First-principles data

When Zr(OiPr)4 adsorbed on α-cristobalite SiO2(101) with 4.9 single silanols per nm² (0.61 intact molecules per nm²) is calculated with RPBE-D3//r2SCAN+rVV10 (remark: the same calculation in r2SCAN+rVV10 missed its lab check; counts from the monomer, though the vapour can be largely dimers; at best metastable, as a reacted form is lower in r2SCAN+rVV10), the adsorption energy (negative if bound) is -1.37 eV. When MeNH2 adsorbed on hydroxylated α-Al2O3(0001), with 15.3 bridging OH per nm² (coverage 0.73 per nm², intact) is calculated with HSE06-D3//r2SCAN+rVV10 (remark: not checked against measurements), the adsorption energy (negative if bound) is -0.58 eV. We ran HSE06-D3//r2SCAN+rVV10 on W(NtBu)2(NMe2)2 adsorbed on Si(100)-(2×1), with one Cl on each dimer atom (coverage 0.42 per nm², intact) (remark: not checked against measurements; the gap nearly closes, so it's sensitive to the cell and method) and found that its adsorption energy (negative if bound) is -0.67 eV. We ran ωB97M-V//r2SCAN+rVV10 on Cl2 over fluorinated m-HfO2(001) (7.6 F_br per nm²) (0.95 intact molecules per nm²) (remark: not checked against measurements; one of several forms of this termination; the surface is metastable, as it has a lower form) and found that its adsorption energy (negative if bound) is -0.51 eV. We ran r2SCAN+rVV10//rev-vdW-DF2 on H2* on O-precovered Ru(0001), 7.9 O nm⁻² (1.02 nm² surface supercell) (remark: the same calculation in rev-vdW-DF2 missed its lab check on clean surfaces) and found that its adsorption energy E_ads (negative = bound) is -0.45 eV. When Si2H6* on O-precovered Mo(110), 8.0 O nm⁻² (1.12 nm² surface supercell) is calculated with r2SCAN+rVV10//rev-vdW-DF2 (remark: the same calculation in rev-vdW-DF2 missed its lab check on clean surfaces; the layer rearranges into a higher form than its reference, and a lower one may exist; an adsorbate has partly split; an adsorbed state may be short-lived; it may split as it lands), the adsorption energy E_ads (negative = bound) is -2.66 eV. We ran rev-vdW-DF2//r2SCAN+rVV10 on iPrOH adsorbed on hydroxylated monoclinic ZrO2(-111), with 4.5 bridging OH per nm² (0.75 intact molecules per nm²) (remark: not checked against measurements; a bond of the surface opens) and found that its adsorption energy (negative if bound) is -1.23 eV. When Si(OEt)4 adsorbed on β-Si3N4(0001) with 6.0 F and 6.0 NH per nm² (0.67 intact molecules per nm²) is calculated with rev-vdW-DF2//r2SCAN+rVV10 (remark: not checked against measurements), the adsorption energy (negative if bound) is -0.71 eV.